Calculated properties

SevenNet-l3i5 (machine-learned potential) gives orthorhombic PdScSi in Pnma, #62 an atomic volume of 16.7 Å3/atom.